Calculated properties

| crystal | symmetry | case | theory | remark | result |
|---|---|---|---|---|---|
| Cd2Sn2AsSb3 | C2 | neutral interstitial helium atom (He_i), 32-atom simulation cell, with respect to the elemental phases | DFT (r2SCAN) | - | defect formation enthalpy ΔHf 0.4 eV |
| Sc3Mn2IrSnGe2 | Amm2 | - | BLYP | - | magnetic moment per atom 0.7 μB/atom |
| HfTa2Te6 | C2/m | - | DFT (LDA) | - | N(E) within ~0.2 eV of EF 0.590 states/eV per atom |
| MgCd6S3Te4 | R3m | neutral cadmium vacancy (V_Cd) (site 3 of 6), 42-atom supercell | hybrid DFT (HSE06) | doubtful: the moment doesn't fit the electron count, so bands are partly filled on this k-mesh | calculated largest energy gap near the Fermi level 0.446 eV; calculated energy gap between occupied and unoccupied states 0.000 eV; total magnetization of the cell 1 Bohr magnetons; largest atomic spin magnetic moment 0.145 Bohr magnetons |
| Pd5AuIn4 | P4/mmm | neutral gold vacancy (V_Au), 40-atom simulation cell, with respect to the elemental phases | DFT (r2SCAN) | - | defect formation enthalpy ΔHf 1.0 eV |
| B6P3AsSb2 | Cm | Sn substituting for Sb (site 2 of 2), 1 in 12 | DFT (r2SCAN) | - | lattice parameter along the a axis 11.26 angstrom; unit cell dimension b 3.381 angstrom; lattice parameter c 9.717 angstrom; doped-site bond distance d_avg, averaged over the 4 nearest neighbours 2.241 angstrom; change in cell volume per atom -0.087 % |
| HfAuCuZn(110) surface | F-43m | film 8.9 angstroms in thickness | DFT (r2SCAN) | - | E_surf 1.6 J/m² |
| Ag3GeS4 | Pmn2_1 | neutral germanium vacancy (V_Ge), 32-atom simulation cell, with respect to the elemental phases | hybrid DFT (HSE06) | doubtful: it includes the strain energy of another functional's geometry | defect formation enthalpy ΔHf 1.0 eV |